First-principles data

formula  space group  system  experiment  functional  theoretical min. direct gap [eV]
cuprite (dicopper oxide)  -  -  band gap 2.2 eV (direct)  vdW-DF-cx  0.499
Cu<sub>2</sub>ScGaO<sub>4</sub>  P-3m1, no. 164  -  -  PBE  1.349
Cu2ClBr  P3m1  +0.8% biaxial strain in the (0001) plane  -  PBE  0.430
3R-MoSSe  R3m  +3% uniaxial strain along [11-20], other dimensions held  -  HSE06@PBE  1.961
InGaO<sub>3</sub>  Pnma, no. 62  -  InGaO3 (β-Ga2O3 type, C2/m): band gap 3.3 eV (approximate)  HSE03  3.154
Hf<sub>2</sub>TiS<sub>6</sub>  P-3m1, no. 164  -  -  rev-vdW-DF2  0.448
Y<sub>3</sub>AlO<sub>6</sub>  Cm, no. 8  -  -  HSE06@PBE  5.632
RbAgO  P4/nmm  on the lattice of RbKO  -  PBE0@PBE  2.688